DFT results

When tetragonal RbLi2VO4 [I-42m, tetragonal] is calculated with GGA-PBEsol, the volume is 13.2 Å³/atom. When tetragonal Mg3ZnS4 [I-42m, tetragonal] is calculated with PET-MAD-S 1.6+D3(BJ) (machine-learned potential), the energy of formation is -1.55 eV/atom. When orthorhombic LaSc2In2N5 [Imm2, orthorhombic] (on the lattice of YSc2In2N5) is calculated with rev-vdW-DF2, the calculated band gap is 0.73 eV. We ran HSE06 hybrid DFT on hexagonal Y3NiCu2Al3 [P-62m, hexagonal] (remark: doubtful: it includes the strain energy of another functional's geometry) and found that its energy of formation is -0.55 eV/atom.